When a lithium–nitrogen defect pair (Li_{Ga}–N_{O}) in β-Ga2O3 in C2/m, monoclinic (charge +3, on the O site with 3 Ga at 1.84 to 1.94 Å and the Ga site with 4 O at 1.84 to 1.87 Å, atom: Li with 4 O at 1.73 to 1.96 Å, 2 Ga at 2.35 to 2.57 Å and 1 N at 2.36 Å, part of the defect) is calculated with r²SCAN, the net Bader charge on Li in the ground state is 0.83 e.
We ran r²SCAN on vanadium-site lithium (Li_{V}) in VN in P-6m2, hexagonal and found that its net Bader charge of lithium is 0.86 e, its local magnetic moment on Li is 0.01 Bohr magnetons, its V_rel is 0.2 Å^3, its shortest Li-N interatomic distance is 2.13 Å and its shortest Li-V interatomic distance is 2.57 Å.
We ran r²SCAN on a sodium–lithium defect pair (Na_{Zn}–Li_{i}) in ZnO (charge 0, atom: Li with 3 O at 1.87 to 1.94 Å, 1 Na at 2.41 Å and 5 Zn at 2.43 to 2.52 Å, part of the defect) and found that its net Bader charge on Li in the ground state is 0.83 e.
We ran r²SCAN on Cl on Se's site next to Li on Zn's site in zinc-blende ZnSe in F-43m (charge 0, atom: Li with 1 Cl at 2.46 Å and 3 Se at 2.48 Å, part of the defect) and found that its net Bader charge on Li in the ground state is 0.86 e.